{"compound": "4H-silicon carbide", "space_group": "P6₃mc", "system": "boron incorporated on the silicon sublattice (B_Si), energetically preferred configuration in each charge state", "method": "DD-r2SCAN", "remark": "not checked against measurements", "min eig(P_ij), elastic dipole tensor, q = -1, E_F − E_VBM = 0 (positive for expansion) [eV]": -10.4, "intermediate principal component of the defect elastic dipole in charge state -1, Fermi energy at the valence-band maximum, positive for a defect that expands the host [eV]": -10.4, "largest eigenvalue of the defect force-dipole tensor at charge -1, with the Fermi level at the valence band edge (positive when the defect expands the lattice) [eV]": -5.8}
{"compound": "sapphire (aluminium oxide)", "system": "carbon incorporated on the oxygen sublattice (C_O), energetically preferred configuration in each charge state", "method": "hybrid DFT (HSE06)", "remark": "not checked against measurements", "min eig(P_ij), elastic dipole tensor, q = -2, E_F − E_VBM = 0 (positive for expansion) [eV]": 8.7, "intermediate principal component of the defect elastic dipole in charge state -2, Fermi energy at the valence-band maximum, positive for a defect that expands the host [eV]": 22.9, "largest eigenvalue of the defect force-dipole tensor at charge -2, with the Fermi level at the valence band edge (positive when the defect expands the lattice) [eV]": 28.6}
{"compound": "monoclinic hafnium dioxide", "space_group": "P2₁/c", "system": "complex formed by silicon incorporated on the hafnium sublattice and carbon incorporated on the oxygen sublattice (Si_Hf–C_O), energetically preferred configuration in each charge state", "method": "DD-r2SCAN", "remark": "not checked against measurements", "min eig(P_ij), elastic dipole tensor, q = +2, E_F − E_VBM = 0 (positive for expansion) [eV]": -10.4, "intermediate principal component of the defect elastic dipole in charge state +2, Fermi energy at the valence-band maximum, positive for a defect that expands the host [eV]": -4.3, "largest eigenvalue of the defect force-dipole tensor at charge +2, with the Fermi level at the valence band edge (positive when the defect expands the lattice) [eV]": 4.6}
{"compound": "GaN (gallium(III) nitride)", "system": "cadmium incorporated on the gallium sublattice (Cd_Ga), energetically preferred configuration in each charge state", "method": "DFT (r2SCAN)", "remark": "not checked against measurements", "lowest eigenvalue of the elastic dipole tensor in charge state 0 (positive for lattice expansion) [eV]": 6.4, "second-largest principal component of the elastic dipole tensor for charge state 0 (positive if the defect expands the lattice) [eV]": 11.7, "largest eigenvalue of the defect force-dipole tensor at charge 0 (positive when the defect expands the lattice) [eV]": 12.0}
{"compound": "Si (silicon)", "system": "complex formed by a sodium interstitial and substitutional zinc (Naᵢ–Zn_Si), energetically preferred configuration in each charge state", "method": "hybrid DFT (HSE06)", "min eig(P_ij), elastic dipole tensor, q = -1, E_F − E_VBM = 0 (positive for expansion) [eV]": 9.7, "intermediate principal component of the defect elastic dipole in charge state -1, Fermi energy at the valence-band maximum, positive for a defect that expands the host [eV]": 9.7, "largest eigenvalue of the defect force-dipole tensor at charge -1, with the Fermi level at the valence band edge (positive when the defect expands the lattice) [eV]": 10.3}
{"compound": "β-silicon nitride", "space_group": "P6₃/m", "system": "silver incorporated on the silicon sublattice (Ag_Si), energetically preferred configuration in each charge state", "method": "hybrid DFT (HSE06)", "remark": "not checked against measurements", "min eig(P_ij), elastic dipole tensor, q = -3, E_F − E_VBM = 0 (positive for expansion) [eV]": 18.0, "intermediate principal component of the defect elastic dipole in charge state -3, Fermi energy at the valence-band maximum, positive for a defect that expands the host [eV]": 30.8, "largest eigenvalue of the defect force-dipole tensor at charge -3, with the Fermi level at the valence band edge (positive when the defect expands the lattice) [eV]": 31.7}
{"compound": "AlN (aluminum nitride)", "system": "chromium incorporated on the aluminum sublattice (Cr_Al), energetically preferred configuration in each charge state", "method": "DD-r2SCAN", "remark": "not checked against measurements", "lowest eigenvalue of the elastic dipole tensor in charge state 0 (positive for lattice expansion) [eV]": 0.8, "second-largest principal component of the elastic dipole tensor for charge state 0 (positive if the defect expands the lattice) [eV]": 3.8, "largest eigenvalue of the defect force-dipole tensor at charge 0 (positive when the defect expands the lattice) [eV]": 8.2}